Simulation summary

compound  system  functional  remark  result
Ge-O bond breaking by HF(aq) in GeO2 modeled as a Ge(OH)3-OGe(OH)3 cluster  with 2 extra explicit water molecules and 1 M etchant, via an associative route  LC-ωPBE-D3(BJ)/SMD//B3LYP-D4  this method missed its lab check; the vibrations don't confirm a saddle  Gibbs energy of the third transition state relative to the separated reactants (Ge-O breaks, 25 °C) 29.1 kJ/mol
H2O2-mediated Zr–O bond scission in the ZrO2 model cluster ZrF3-OZr(OH)3 in water without cleavage of the etchant's O–O bond  1 M etchant, 3 more waters treated explicitly, bond from the metal to the incoming group forms first  LC-ωPBE-D3(BJ)/SMD//B3LYP-D4  this method missed its lab check; in ωB97M-V/SMD it lies below a neighboring minimum, so is no barrier from that side; includes the metal's uptake of water; the metal may hold too few waters; forms with a further bridge, which can be much lower, were left out  Gibbs energy of the third transition state relative to the separated reactants (H transfer, 25 °C) -104.7 kJ/mol
Ge–Si oxidation by H2O2(aq) in SiGe modeled as the Ge(SiH3)2(OH)-SiH3 cluster  extra explicit H2O: 3, etchant: 1 mol/L, reaction type: multistep oxidation  r2SCAN-D4/SMD//B3LYP-D4  this method missed its lab check; no saddle was found, so a constrained structure stands in for it  Gibbs energy of the third transition state relative to the separated reactants (Ge-Si breaks, 25 °C) 60.8 kJ/mol
the aqueous cleavage of the Si-N bond of Si(SiH3)2(NH2)-NHSiH3 (a cluster model of silicon-rich nitride) by F⁻  3 further explicit waters, etchant at 1 mol/L, associative path  PBE0-D3(BJ)/SMD//B3LYP-D4  this method missed its lab check; no saddle was found, so a constrained structure stands in for it  Gibbs energy of the third transition state relative to the separated reactants (Si-N breaks, 25 °C) 83.2 kJ/mol
aqueous etch step in which H2O cleaves the Si-Si bond of Si(OH)3-Si(SiH3)(GeH3)2 (cluster model of SiGe)  model with 3 extra explicit waters, reacting associatively in pure water  r2SCAN-D4/SMD//B3LYP-D4  this method missed its lab check; in ωB97M-V/SMD it lies below a neighboring minimum, so is no barrier from that side  Gibbs energy of the third transition state relative to the separated reactants (H transfer, 25 °C) 26.3 kJ/mol
aqueous-phase Si–O bond scission by H3PO4 + H3O⁺ in the SiO2 model cluster SiF3-OSi(OH)3  3 additional explicit water molecules, 1 M preassociated etchant, associative pathway  LC-ωPBE-D3(BJ)/SMD//B3LYP-D4  this method missed its lab check; in ωB97M-V/SMD it lies below a neighboring minimum, so is no barrier from that side; a structure keeps a stray imaginary mode; the vibrations don't confirm a saddle  Gibbs energy of the third transition state relative to the separated reactants (H transfer, 25 °C) 38.0 kJ/mol
wet-etch step in which aqueous HF2⁻ breaks the Sc-O bond of the Sc2O3 cluster model Sc(OH)F(H2O)-OSc(OH)2(H2O)  1 M etchant, 3 more waters treated explicitly, bond from the metal to the incoming group forms first  ωB97M-V/SMD//B3LYP-D4  this method missed its lab check; in ωB97M-V/SMD it lies below a neighboring minimum, so is no barrier from that side; includes the metal's uptake of water; the metal may hold too few waters; forms with a further bridge, which can be much lower, were left out  Gibbs energy of the third transition state relative to the separated reactants (2 H transfers, 25 °C) -110.5 kJ/mol
Ga-P bond breaking by HF(aq) in GaP modeled as a Ga(OH)2(H2O)-PH2 cluster  no further explicit solvent waters, etchant at 1 M, metal binds the new group first  LC-ωPBE-D3(BJ)/SMD//B3LYP-D4  this method missed its lab check; in ωB97M-V/SMD it lies below a neighboring minimum, so is no barrier from that side; includes the metal's uptake of water; the metal may hold too few waters  Gibbs energy of the third transition state relative to the separated reactants (Ga-P breaks, 25 °C) -31.6 kJ/mol
Si-Si scission by HF2⁻(aq) (Si model cluster: SiH(SiH3)2-SiH3)  1 extra explicit H2O, 1 M etchant, associative mechanism  ωB97M-V/SMD//B3LYP-D4  this method missed its lab check; in ωB97M-V/SMD it lies below a neighboring minimum, so is no barrier from that side; with so few waters the separated reactants lie too high, so the etchant seems too reactive  Gibbs energy of the third transition state relative to the separated reactants (H transfer, 25 °C) 95.9 kJ/mol
rupture of the Si–N linkage of Si(NH2)2(OH)–NH2 (a molecular model of silicon nitride) on reaction with the F⁻ ion in water  with 3 extra explicit water molecules and 1 M etchant, via an associative route  ωB97M-V/C-PCM//B3LYP-D4  this method missed its lab check; in ωB97M-V/SMD it lies below a neighboring minimum, so is no barrier from that side  Gibbs energy of the third transition state relative to the separated reactants (H transfer, 25 °C) 37.8 kJ/mol; Gibbs energy of the fourth transition state relative to the separated reactants (Si-N breaks, 25 °C) 34.3 kJ/mol
hydrolytic Si–O bond scission by water alone in aqueous SiF3-OTi(OH)3 (a molecular model of titanium silicate)  model with 3 extra explicit waters, reacting associatively in pure water  ωB97M-V/C-PCM//B3LYP-D4  this method missed its lab check; the vibrations don't confirm a saddle; includes the metal's uptake of water; the metal may hold too few waters; forms with a further bridge, which can be much lower, were left out  Gibbs energy of the third transition state relative to the separated reactants (Si-O breaks, 25 °C) 38.7 kJ/mol
the aqueous cleavage of the Si-O bond of Si(OSiH3)(OH)2-OH (a cluster model of SiO2) by two HF  3 further explicit waters, etchant at 1 mol/L, its parts already together, associative path  DLPNO-CCSD(T)/CBS//B3LYP-D4 plus ωB97M-V/SMD solvation  this method missed its lab check  Gibbs energy of the third transition state relative to the separated reactants (Si-O breaks and H transfer, 25 °C) 32.1 kJ/mol; Gibbs energy of the product complex relative to the separated reactants (25 °C) -2.9 kJ/mol
Ge–O bond cleavage by HF in the germanium silicate cluster model GeF3-OSi(OH)3 in aqueous solution  with 3 extra explicit water molecules and 1 M etchant, via an associative route  ωB97M-V/C-PCM//B3LYP-D4  this method missed its lab check; in ωB97M-V/SMD it lies below a neighboring minimum, so is no barrier from that side  Gibbs energy of the third transition state relative to the separated reactants (H transfer, 25 °C) -44.8 kJ/mol
Ga–P oxidation by H2O2(aq) in GaP modeled as the Ga(OH)2(H2O)-PH2 cluster  multistep oxidation pathway, [etchant] = 1 M, without additional explicit water  ωB97M-V/C-PCM//B3LYP-D4  this method missed its lab check; probably too high, as this functional overestimates saddles with a long O-O bond; includes the metal's uptake of water; the metal may hold too few waters  Gibbs energy of the third transition state relative to the separated reactants (P-O forms, Ga-P breaks, O-O breaks and H transfer, 25 °C) 89.3 kJ/mol
reaction of H3O⁺(aq) with the SiO2 model cluster Si(OH)2F-OSi(OH)3 that hydrolyzes the Si–O bond  with 2 extra explicit water molecules and 1 M etchant, via an associative route  r2SCAN-D4/SMD//B3LYP-D4  this method missed its lab check; in ωB97M-V/SMD it lies below a neighboring minimum, so is no barrier from that side; probably too high, as the hydronium must stay beside the bond  Gibbs energy of the third transition state relative to the separated reactants (Si-O breaks and H transfer, 25 °C) 73.3 kJ/mol
Si-C bond oxidation of Si(OH)F2-CH2SiH3 (cluster model for SiC or SiCO) by aqueous H2O2/F⁻  3 additional explicit water molecules, 1 M preassociated etchant, stepwise oxidation  ωB97M-V/C-PCM//B3LYP-D4  this method missed its lab check; probably too high, as this functional overestimates saddles with a long O-O bond  Gibbs energy of the third transition state relative to the separated reactants (C-O forms, Si-C breaks, O-O breaks and H transfer, 25 °C) 122.0 kJ/mol
Si-Si scission by HF2⁻(aq) (Si model cluster: Si(SiH3)(OH)2-SiH3)  with 2 extra explicit water molecules and 1 M etchant, via an associative route  ωB97M-V/SMD//B3LYP-D4  this method missed its lab check; in ωB97M-V/SMD it lies below a neighboring minimum, so is no barrier from that side  Gibbs energy of the third transition state relative to the separated reactants (3 H transfers, 25 °C) 30.2 kJ/mol
aqueous cleavage of the Si-O bond of SiF-O at a corner of the prism Si6O9, on the edge between its two triangles, whose other corners bear H (a cluster model of SiO2) by HF2⁻  with 3 extra explicit water molecules and 1 M etchant, via an associative route  ωB97M-V/SMD//B3LYP-D4  this method missed its lab check; in ωB97M-V/SMD it lies below a neighboring minimum, so is no barrier from that side  Gibbs energy of the third transition state relative to the separated reactants (H transfer, 25 °C) 6.6 kJ/mol
the aqueous cleavage of the Ti-O bond of Ti(OH)3-OTi(OH)3 (a cluster model of TiO2) by HO2⁻ (keeping its O-O bond)  3 further explicit waters, etchant at 1 mol/L, a path on which the metal first binds the new group  r2SCAN-D4/SMD//B3LYP-D4  this method missed its lab check; in ωB97M-V/SMD it lies below a neighboring minimum, so is no barrier from that side; includes the metal's uptake of water; the metal may hold too few waters; forms with a further bridge, which can be much lower, were left out  Gibbs energy of the third transition state relative to the separated reactants (H transfer, 25 °C) -59.2 kJ/mol
the aqueous cleavage of the Ge-Ge bond of Ge(GeH3)(OH)2-GeH3 (a cluster model of germanium) by HF  6 further explicit waters, etchant at 1 mol/L, associative path  ωB97M-V/SMD//B3LYP-D4  this method missed its lab check; in ωB97M-V/SMD it lies below a neighboring minimum, so is no barrier from that side  Gibbs energy of the third transition state relative to the separated reactants (H transfer, 25 °C) 113.9 kJ/mol
Si(NH2)(OH)2-N(SiH3)2 + N(CH3)4⁺/OH⁻ reaction in water (Si–N cleavage, silicon nitride cluster model)  3 additional explicit water molecules, 1 M preassociated etchant, associative pathway  r2SCAN-D4/SMD//B3LYP-D4  this method missed its lab check; in ωB97M-V/SMD it lies below a neighboring minimum, so is no barrier from that side  Gibbs energy of the third transition state relative to the separated reactants (H transfer, 25 °C) -7.1 kJ/mol
the aqueous cleavage of the Si-N bond of Si(NHSiH3)2(NH2)-NHSiH3 (a cluster model of silicon nitride) by HF with HCl  3 further explicit waters, etchant at 1 mol/L, its parts already together, associative path  ωB97M-V/SMD//B3LYP-D4  this method missed its lab check  Gibbs energy of the third transition state relative to the separated reactants (Si-N breaks, 25 °C) -59.7 kJ/mol; Gibbs energy of the product complex relative to the separated reactants (25 °C) -116.2 kJ/mol
Zr silicate Zr-O scission by HF with H3O⁺ (aqueous, cluster model Zr(OSiH3)2(OH)-OSiH3)  1 M pre-complexed etchant, +3 explicit H2O, new metal-ligand bond forms first  ωB97M-V/C-PCM//B3LYP-D4  this method missed its lab check; includes the metal's uptake of water; the metal may hold too few waters; forms with a further bridge, which can be much lower, were left out  Gibbs energy of the third transition state relative to the separated reactants (Zr-O breaks, 25 °C) -80.1 kJ/mol; Gibbs energy of the product complex relative to the separated reactants (25 °C) -84.2 kJ/mol